Computed values

Crystal	Space group	Theory	Atomic volume [Å³ per atom]
Bi<sub>3</sub>AsSe<sub>3</sub>	P2<sub>1</sub>/m, monoclinic	r2SCAN+rVV10	29.7